Formula  Case  Method  Remark  Result
Ta(NH₃)F₅* dissociation to Ta(NH₂)F₅* + H* over ε-TaN(101̄1) with N termination  -  RPBE//rev-vdW-DF2  the barrier may be far too high, as the path may not begin at the reactant's lowest pose  activation barrier from the adsorbed reactant 1.89 eV
amorphous In-Ga oxide (In:Ga = 1:1)  16 O atoms (those within 4 Å of the defect) at an O vacancy holding one H (charge +1; as H on metal; the missing O was bonded to 2 In and 2 Ga; nearest metals In at 2.2 Å, Ga at 2.4 Å, Ga at 2.4 Å, In at 2.8 Å and Ga at 3.4 Å)  r²SCAN  not checked against measurements; a learned potential made the glass; without the cell's charged background, about 0.2 eV higher per unit of positive charge  mean initial-state O 1s binding-energy shift (relative to the same atoms without the defect) -0.03 eV